According to r2SCAN+rVV10, a-Al0.82La0.1Y0.08O1.35N0.1 (remark: a learned potential made the glass) has a mass density (ρ) of 3.731 g/cm3, a Young's modulus (Y) of 128 GPa, an average number of nearest neighbors per cation of 4.79, an average bond length d_avg of 1.974 angstrom and a formation energy of -3.19 eV atom⁻¹.
According to r2SCAN+rVV10, a-CaO–B2O3–Al2O3 (52.9 mol% CaO, 25.7 mol% B2O3, 21.3 mol% Al2O3) (remark: a learned potential made the glass) has a mass density (ρ) of 2.717 g/cm3, a Young's modulus (Y) of 68.6 GPa, an average number of nearest neighbors per cation of 4.60, an average bond length d_avg of 1.997 angstrom and a formation energy of -3.06 eV atom⁻¹.
According to r2SCAN+rVV10, a-Al2O3–HfO2–SiO2 (20.5 mol% Al2O3, 39.8 mol% HfO2, 39.8 mol% SiO2) (remark: a learned potential made the glass) has a mass density (ρ) of 5.200 g/cm3, a Young's modulus (Y) of 126 GPa, an average number of nearest neighbors per cation of 4.96, an average bond length d_avg of 1.884 angstrom and a formation energy of -3.29 eV atom⁻¹.
At the r2SCAN+rVV10 level, amorphous In55Ga21Sn14W10 oxide (remark: a learned potential made the glass) shows a mass density (ρ) of 6.639 g/cm3, a Young's modulus (Y) of 108 GPa, an average number of nearest neighbors per cation of 5.50, an average bond length d_avg of 2.066 angstrom and a formation energy of -1.89 eV atom⁻¹.
At the DFT (r2SCAN) level, amorphous Fe51Co18B8P23 alloy (at.%) (remark: a learned potential made the glass) shows a mass density (ρ) of 7.076 g/cm3, a mean number of nearest neighbours of 11.5, an average bond length d_avg of 2.483 angstrom and a formation energy of -0.138 eV atom⁻¹.
At the a learned potential level, a-Ge11.5As47Se41.5 (at.%) shows a mass density (ρ) of 4.321 g/cm3, an atomic number density ρ_0 of 34.09 atoms/nm³ and a mean number of nearest neighbours per atom of 2.718.
According to r2SCAN+rVV10, a-ZrO2–HfO2–Al2O3–Ta2O5 (41.5 mol% ZrO2, 32.7 mol% HfO2, 14.5 mol% Al2O3, 11.3 mol% Ta2O5) (remark: a learned potential made the glass) has a mass density (ρ) of 6.726 g/cm3, a Young's modulus (Y) of 133 GPa, an average number of nearest neighbors per cation of 5.90, an average bond length d_avg of 2.040 angstrom and a formation energy of -3.45 eV atom⁻¹.
According to r2SCAN+rVV10, a-ZnO–SnO2–MgO (58 mol% ZnO, 24 mol% SnO2, 18 mol% MgO) (remark: a learned potential made the glass) has a mass density (ρ) of 5.537 g/cm3, a Young's modulus (Y) of 106 GPa, an average number of nearest neighbors per cation of 4.73, an average bond length d_avg of 2.021 angstrom and a formation energy of -1.82 eV atom⁻¹.
According to r2SCAN+rVV10, a-SiO2–ZrO2–B2O3 (78.1 mol% SiO2, 17.7 mol% ZrO2, 4.2 mol% B2O3) (remark: a learned potential made the glass) has a mass density (ρ) of 2.636 g/cm3, a Young's modulus (Y) of 62.9 GPa, an average number of nearest neighbors per cation of 4.15, an average bond length d_avg of 1.694 angstrom and a formation energy of -3.02 eV atom⁻¹.
At the r2SCAN+rVV10 level, a-Sb29Te23Se30S18 (at.%) (remark: a learned potential made the glass) shows a mass density (ρ) of 5.072 g/cm3, a Young's modulus (Y) of 21.0 GPa, an average bond length d_avg of 2.637 angstrom and a formation energy of -0.0926 eV atom⁻¹.
According to r2SCAN+rVV10, amorphous Zr84Al9Ta7 oxide (remark: a learned potential made the glass) has a mass density (ρ) of 5.569 g/cm3, a Young's modulus (Y) of 144 GPa, an average number of nearest neighbors per cation of 6.42, an average bond length d_avg of 2.107 angstrom and a formation energy of -3.58 eV atom⁻¹.
At the r2SCAN+rVV10 level, a-Al2O3–La2O3–HfO2–ZrO2 (29 mol% Al2O3, 23.7 mol% La2O3, 36.6 mol% HfO2, 10.7 mol% ZrO2) (remark: a learned potential made the glass) shows a mass density (ρ) of 6.131 g/cm3, a Young's modulus (Y) of 120 GPa, an average number of nearest neighbors per cation of 5.94, an average bond length d_avg of 2.178 angstrom and a formation energy of -3.57 eV atom⁻¹.
At the r2SCAN+rVV10 level, amorphous Sb24Ge11Te40S25 (remark: a learned potential made the glass) shows a mass density (ρ) of 4.941 g/cm3, a Young's modulus (Y) of 18.8 GPa, a mean number of nearest neighbours of 2.54, an average bond length d_avg of 2.639 angstrom and a formation energy of -0.0789 eV atom⁻¹.
At the r2SCAN+rVV10 level, a-Ge49Sb6Te18Se27 (at.%) (remark: a learned potential made the glass) shows a mass density (ρ) of 5.162 g/cm3, a Young's modulus (Y) of 32.6 GPa, a mean number of nearest neighbours of 3.06, an average bond length d_avg of 2.565 angstrom and a formation energy of -0.0252 eV atom⁻¹.
At the r2SCAN+rVV10 level, a-La2O3–TeO2 (15.6 mol% La2O3, 84.4 mol% TeO2) (remark: a learned potential made the glass) shows a mass density (ρ) of 5.547 g/cm3, a Young's modulus (Y) of 42.2 GPa, an average number of nearest neighbors per cation of 4.76, an average bond length d_avg of 2.184 angstrom and a formation energy of -1.81 eV atom⁻¹.
At the r2SCAN+rVV10 level, a-Zr0.42Hf0.31La0.27O0.93N0.62 (remark: a learned potential made the glass) shows a mass density (ρ) of 6.964 g/cm3, a Young's modulus (Y) of 114 GPa, an average number of nearest neighbors per cation of 5.97, an average bond length d_avg of 2.255 angstrom and a formation energy of -2.86 eV atom⁻¹.
According to r2SCAN+rVV10, a-Se50Te30Si20 (remark: a learned potential made the glass) has a mass density (ρ) of 4.237 g/cm3, a Young's modulus (Y) of 13.9 GPa, a mean number of nearest neighbours of 2.44, an average bond length d_avg of 2.430 angstrom and a formation energy of -0.195 eV atom⁻¹.
According to r2SCAN+rVV10, a-Al2O3–MgO–La2O3–Nb2O5 (47.2 mol% Al2O3, 37.4 mol% MgO, 11.4 mol% La2O3, 4.1 mol% Nb2O5) (remark: a learned potential made the glass) has a mass density (ρ) of 3.818 g/cm3, a Young's modulus (Y) of 118 GPa, an average number of nearest neighbors per cation of 4.91, an average bond length d_avg of 2.002 angstrom and a formation energy of -3.23 eV atom⁻¹.
According to DFT (r2SCAN), amorphous Fe74B8P18 alloy (at.%) (remark: a learned potential made the glass) has a mass density (ρ) of 7.034 g/cm3, a mean number of nearest neighbours of 11.9, an average bond length d_avg of 2.514 angstrom and a formation energy of -0.0987 eV atom⁻¹.
According to r2SCAN+rVV10, a-Al2O3–ZrO2–HfO2 (50.4 mol% Al2O3, 40.6 mol% ZrO2, 9 mol% HfO2) (remark: a learned potential made the glass) has a mass density (ρ) of 4.416 g/cm3, a Young's modulus (Y) of 146 GPa, an average number of nearest neighbors per cation of 5.25, an average bond length d_avg of 1.937 angstrom and a formation energy of -3.38 eV atom⁻¹.
According to r2SCAN+rVV10, amorphous Al53Si35Ca12 oxide (remark: a learned potential made the glass) has a mass density (ρ) of 2.774 g/cm3, a Young's modulus (Y) of 105 GPa, an average number of nearest neighbors per cation of 4.56, an average bond length d_avg of 1.855 angstrom and a formation energy of -3.14 eV atom⁻¹.
According to a learned potential, a-Ge18As41Te34.4S6.6 (at.%) has a mass density (ρ) of 4.902 g/cm3, an atomic number density ρ_0 of 32.86 atoms/nm³ and a mean number of nearest neighbours per atom of 2.827.
At the r2SCAN+rVV10 level, a-Si0.7B0.3O0.7N0.76 (remark: a learned potential made the glass) shows a mass density (ρ) of 2.472 g/cm3, a Young's modulus (Y) of 125 GPa, an average number of nearest neighbors per cation of 3.64, an average bond length d_avg of 1.629 angstrom and a formation energy of -1.79 eV atom⁻¹.
At the r2SCAN+rVV10 level, a-La2O3–ZrO2 (39.9 mol% La2O3, 60.1 mol% ZrO2) (remark: a learned potential made the glass) shows a mass density (ρ) of 5.857 g/cm3, a Young's modulus (Y) of 99.6 GPa, an average number of nearest neighbors per cation of 6.47, an average bond length d_avg of 2.333 angstrom and a formation energy of -3.71 eV atom⁻¹.
At the r2SCAN+rVV10 level, amorphous Sn60Al40 oxide (remark: a learned potential made the glass) shows a mass density (ρ) of 5.587 g/cm3, a Young's modulus (Y) of 163 GPa, an average number of nearest neighbors per cation of 5.51, an average bond length d_avg of 1.984 angstrom and a formation energy of -2.27 eV atom⁻¹.
At the r2SCAN+rVV10 level, a-TiO2–Nb2O5–Al2O3 (52.9 mol% TiO2, 24.3 mol% Nb2O5, 22.8 mol% Al2O3) (remark: a learned potential made the glass) shows a mass density (ρ) of 3.873 g/cm3, a Young's modulus (Y) of 98.6 GPa, an average number of nearest neighbors per cation of 5.21, an average bond length d_avg of 1.903 angstrom and a formation energy of -3.09 eV atom⁻¹.
According to r2SCAN+rVV10, a-As17Sb27Te50Se6 (at.%) (remark: a learned potential made the glass) has a mass density (ρ) of 5.664 g/cm3, a Young's modulus (Y) of 20.2 GPa, a mean number of nearest neighbours of 2.65, an average bond length d_avg of 2.788 angstrom and a formation energy of 0.0214 eV atom⁻¹.
At the r2SCAN+rVV10 level, a-HfO2–Al2O3–La2O3–Nb2O5 (58.2 mol% HfO2, 19.9 mol% Al2O3, 14.2 mol% La2O3, 7.8 mol% Nb2O5) (remark: a learned potential made the glass) shows a mass density (ρ) of 6.660 g/cm3, a Young's modulus (Y) of 114 GPa, an average number of nearest neighbors per cation of 5.96, an average bond length d_avg of 2.133 angstrom and a formation energy of -3.51 eV atom⁻¹.
At the r2SCAN+rVV10 level, amorphous Al49La29Hf13Si9 oxynitride with 7% N (remark: a learned potential made the glass) shows a mass density (ρ) of 5.125 g/cm3, a Young's modulus (Y) of 105 GPa, an average number of nearest neighbors per cation of 5.33, an average bond length d_avg of 2.110 angstrom and a formation energy of -3.29 eV atom⁻¹.
At the r2SCAN+rVV10 level, a-HfO2–TeO2 (40 mol% HfO2, 60 mol% TeO2) (remark: a learned potential made the glass) shows a mass density (ρ) of 6.581 g/cm3, a Young's modulus (Y) of 66.0 GPa, an average number of nearest neighbors per cation of 4.82, an average bond length d_avg of 2.029 angstrom and a formation energy of -2.14 eV atom⁻¹.
According to r2SCAN+rVV10, a-Al2O3–HfO2–SiO2–La2O3 (39.1 mol% Al2O3, 37.7 mol% HfO2, 17.4 mol% SiO2, 5.8 mol% La2O3) (remark: a learned potential made the glass) has a mass density (ρ) of 5.258 g/cm3, a Young's modulus (Y) of 126 GPa, an average number of nearest neighbors per cation of 5.14, an average bond length d_avg of 1.967 angstrom and a formation energy of -3.38 eV atom⁻¹.
At the r2SCAN+rVV10 level, a-TiO2–ZrO2–Al2O3 (64.9 mol% TiO2, 27 mol% ZrO2, 8.1 mol% Al2O3) (remark: a learned potential made the glass) shows a mass density (ρ) of 4.311 g/cm3, a Young's modulus (Y) of 133 GPa, an average number of nearest neighbors per cation of 5.77, an average bond length d_avg of 1.983 angstrom and a formation energy of -3.38 eV atom⁻¹.